With r2SCAN, we obtain for the (01-12) surface of ScMo3 (space group P3m1) a surface energy of 2.5 J/m².
Calculations on the (10-10) surface of Sn6SiO8 (space group P63mc) with r2SCAN yield a surface energy of 0.2 J/m².
Calculations on the (0001) surface of MoTe2 (space group P-62c) with r2SCAN yield a surface energy of 0.0 J/m².
Calculations on the (010) surface of TiW2Ga2B4 (space group Immm) with r2SCAN yield a surface energy of 1.4 J/m².